DFT results

r²SCAN on r²SCAN+rVV10 geometries run on bare NiSi(010), in the setting Pnma, whose b is the shortest axis, N atom (bonded to 2 C, and to Si of the surface) of intact adsorbed pyridine, coverage 0.89 per nm² (remark: the thin slab distorts; the surface is metastable, as it has a lower form) finished: Bader atomic charge q(N) in the electronic ground state = -1.51 e, Bader atomic charge q(N) in the core-hole final state, hole charge counted = -1.35 e, core-hole-induced increase in the adsorbate's Bader electron count (overestimates CT) = 0.69
a collision-limit estimate on ωB97M-V//PBE0-D3(BJ) run on gas-phase reaction Si(NHtBu)4 → Si(NHtBu)3 + NHtBu (remark: not checked against measurements) finished: log10 of an upper bound on the high-pressure rate constant in s⁻¹ at 200 °C = -27.8, log10 of an upper bound on the high-pressure rate constant in s⁻¹ at 300 °C = -19.2, log10 of an upper bound on the high-pressure rate constant in s⁻¹ at 400 °C = -13.2
CCSD(T)//ωB97X-D3(BJ) run on gas-phase dissociative ionization e⁻ + 4-ClC6H4NH2 → C6H4Cl⁺ (SMILES Clc1cc[c]cc1) + NH2 + 2 e⁻, parent molecule: 4-chloroaniline finished: thermochemical onset at 0 K = 12.95 eV
r²SCAN-D4/SMD//B3LYP-D4 run on process CH3C(O)OOH + GeH(GeH3)2(SiH3) → CH3COOH + GeH(GeH3)(SiH3)(OGeH3) in the aqueous phase, non-ionized species at 1 mol·L⁻¹ in pure water, solvent not modeled explicitly (remark: checked against only a few measurements) finished: ΔG_rxn at 25 °C = -319.9 kJ/mol
optB88-vdW//rev-vdW-DF2 run on cleavage of bromine from surface-bound SiBr3, with SiBr2 and Br both staying adsorbed, on tetragonal WSi2(112) terminated by silicon (remark: not checked against measurements) finished: ΔE_r (each adsorbed species calculated separately) = -0.42 eV
RPBE//PBE0-D3(BJ) run on gas-phase reaction Ru(dmpd)2 → Ru(CH3C(CH2)CHC(CH2)CH2) + Hdmpd, Hdmpd: 2,4-dimethyl-1,3-pentadiene, dmpd: 2,4-dimethylpentadienyl (remark: not checked against measurements) finished: molar reaction enthalpy at 298 K = 287.3 kJ/mol
HSE06-D3(BJ)//r²SCAN+rVV10 run on methylated amorphous SiO2 with 2.8 × 10¹⁴ Si-CH3/cm² and 1.4 × 10¹⁴ OH/cm² (SiOCH model), reaction O-H* + MoOF4 → O-MoOF3* + HF, 1.45 nm² supercell (remark: not checked against measurements; one patch of a glass that a learned potential made; the slab may have a lower form) finished: E(adsorbed products) − E(separated reactants) = -0.63 eV, reaction energy between isolated reactants and isolated products = -0.21 eV, product desorption energy = 0.42 eV
ωB97M-V//ωB97X-D3(BJ) run on gas-phase dissociation ZnCl(OtBu)⁺ → ZnCl⁺ + OtBu (remark: not checked against measurements) finished: reaction energy for dissociation at 0 K = 3.26 eV
r²SCAN+rVV10//rev-vdW-DF2 run on BH2 adsorbed on Rh(211) (remark: the same calculation in rev-vdW-DF2 missed its lab check; the slab's lower magnetic state isn't used) finished: E_f (vs. BH3(g), H2(g)) = -2.85 eV
rev-vdW-DF2 run on WO3(001) (monoclinic, clean surface), ordered monolayer of the alcohol C12H26O (R-OH → RO* + H*, R = dodecyl, H* on a surface anion), surface density 3.69 molecules per nm², 2 in each cell (remark: this kind of calculation missed its lab check; such tilts were far too large; protons moved, so the layer isn't quite the equation's product) finished: average chain tilt angle with respect to the surface normal = 50 °
HSE06 + one-dimensional multiphonon theory run on diamond cubic Si (space group Fd-3m, #227), nickel–sulfur defect pair (Ni_i–S_Si), N↑ − N↓ equivalent to 0 μB at q = 0 and 1 μB at q = -1, higher-lying local minimum at q = 0 (remark: it has rearranged away from the named sites; from an extrapolated curve; other routes probably dominate; such values missed their lab check badly, and real capture can be far faster) finished: direct nonradiative multiphonon electron capture cross section at T = 300 K, initial charge state 0 = 6.4e-18 cm², direct nonradiative multiphonon electron capture cross section at T = 150 K, initial charge state 0 = 6.2e-19 cm², direct nonradiative multiphonon electron capture cross section at T = 450 K, initial charge state 0 = 2.4e-17 cm², direct multiphonon electron capture coefficient at 300 K for the defect in charge state 0 = 1.3e-10 cm³/s, thermal activation energy of σ_n near 300 K, electron capture at q = 0 = 0.09 eV
r²SCAN+rVV10 run on freestanding (110)-oriented monoclinic ZrO2 (P21/c) thin film with a thickness of 6 cation layers, no adsorbates (remark: not checked against measurements; the k-mesh can miss a band edge) finished: average ionization potential of the two surfaces = 6.08 eV, E_vac − E_CBM averaged over both faces = 1.88 eV, computed band-gap energy (counting any surface states) = 4.19 eV